Simulation summary

[r2SCAN on HSE06 geometries] zinc-blende GaAs (F-43m), Na on Ga's site, charge -1, spin 1/2, about C3v symmetry, nucleus: As with 3 Ga at 2.44 Å and 1 Na at 2.68 Å, with the most spin (remark: the isotropic part lacks core polarization; in a test radical the isotropic part was over 25% off the all-electron value): ⁷⁵As isotropic hfcc = 91.0 MHz, b(⁷⁵As) (anisotropic hf term, A∥ = a + 2b) = 175 MHz